At the PBE+D3(BJ) level, Mo2SSe2Te in P3m1, No. 156 (+1.6% biaxial strain in the (0001) plane, other dimensions held) shows a calculated E_g of 0.21 eV.
At the PET-MAD-S 1.6 (machine-learned potential) level, HfN8Si5 in I-4, No. 82 shows a lowest ω_opt(Γ) (< 0 if imaginary) of 98.08 cm^-1.